With rev-vdW-DF2, we obtain for HI adsorbate on NiSi2(111), Si-terminated (remark: some starts fell apart, so it may be short-lived) a I-H bond length within the adsorbate of 1.65 Å.
Calculations on the gas-phase ion-pair formation e⁻ + GeCl2(NMe2)2 → GeCl(NMe2)2⁺ + Cl⁻ + e⁻ with PBE0-D3(BJ)//ωB97X-D3(BJ) (remark: not checked against measurements) yield a thermochemical threshold energy at 0 K of 6.94 eV.
Calculations on a single Rh adatom on free-standing pristine monolayer 1H-MoS2 under 6% biaxial tensile strain with rev-vdW-DF2 on r²SCAN+rVV10 geometries (remark: not checked against measurements) yield a barrier to pass through the sheet from its deepest site of 1.26 eV.
Calculations on the gas-phase reaction ZnH(CF3) → Zn + CHF3 with ωB97M(2)//PBE0-D3(BJ) (remark: not checked against measurements) yield a reaction enthalpy at 298 K of -41.6 kJ/mol.
With ωB97M-V//ωB97X-D3(BJ), we obtain for the electron-induced heterolytic cleavage PtBr2 → PtBr⁺ + Br⁻ in the gas phase (remark: not checked against measurements) a thermochemical threshold energy at 0 K of 8.86 eV.
Calculations on an interstitial vanadium atom in CoSi2 (#225) with GGA-PBEsol (remark: not checked against measurements) yield a formation energy relative to that of V's most stable site (extreme Co-rich limit, where a native defect costs no energy) of 0.00 eV, a formation energy relative to that of V's most stable site (extreme Si-rich limit, where a native defect costs no energy) of 0.00 eV and a formation energy relative to that of V's most stable site (chemical potentials midway between their two extremes) of 0.00 eV.
With DD-RSH-CAM, we obtain for an interstitial As atom in anatase TiO2 (#141) (remark: this charge state isn't settled) a distance from the As atom to its nearest neighbour, O (charge +5) of 1.70 Å, a distance from the As atom to its nearest neighbour, O (charge +3) of 1.78 Å and a distance from the As atom to its nearest neighbour, O (charge 0) of 1.86 Å.
With rev-vdW-DF2, we obtain for Mo((CH3)3CN)2(CH3)Cl adsorbed on Mo(110) (remark: a ligand is bound by another atom than usual) a net Bader charge on the adsorbate of -2.36 e, a work function change on adsorption (one adsorbate per 1.75 nm²) of -1.20 eV and a highest harmonic wavenumber of the adsorbate of 3015 cm-1.
With HSE06 on r²SCAN+rVV10 geometries, we obtain for a 4-layer stack of H-MoTe2 in AbA BcB CbC AcA stacking (atomic planes listed from the bottom, A/B/C for anions and a/b/c for cations) (remark: not checked against measurements) a share of the conduction band minimum on layer 1 from the bottom of 16 %, a share of the conduction band minimum on layer 2 from the bottom of 34 %, a share of the conduction band minimum on layer 3 from the bottom of 34 % and a share of the conduction band minimum on layer 4 from the bottom of 16 %.
Calculations on a suspended 0.97 nm diameter [110]-oriented nanowire of Ir (#225) (14 atoms per unit cell, T = 300 K, transport along the wire axis) with RPBE on rescaled r²SCAN geometries (remark: not checked against measurements; functionals differ widely on its moments) yield a ballistic conductance of 17.7 G₀, a ballistic conductance per cross-sectional area of 1.84 ×10¹⁵ S/m², a ratio to the bulk's ballistic conductance per area of 0.922, a ratio to the bulk's conductivity (at the same constant relaxation time) of 0.598 and a share of the ballistic conductance in the majority spin channel of 53 %.
With HSE06 on r²SCAN geometries, we obtain for an O atom (bonded to 2 Ga and 1 Zn; 3.45 Å from the defect) at an O vacancy (charge 0; the missing O was bonded to 1 In and 3 Zn; nearest metals In at 1.5 Å, Zn at 2.0 Å, Zn at 2.1 Å, Zn at 2.2 Å and Ga at 3.9 Å) in glassy InGaZnO4 (remark: such values missed their lab check; a learned potential made the glass) a quadrupole coupling C_Q of ¹⁷O of 5.33 MHz.
Calculations on the reaction Hf* + 4 F* + 2 HNMe2(g) → Hf vacancy + HfF2(NMe2)2(g) + 2 HF(g) at a top Hf atom (originally bonded to 6 F) on amorphous-state HfF4 (surface unit cell of 1.39 nm²) with HSE06-D3(BJ)//r²SCAN+rVV10 (remark: r2SCAN+rVV10 missed its lab check on which materials etch; one site of one small amorphous model) yield an overall reaction energy per atom removed of 4.86 eV.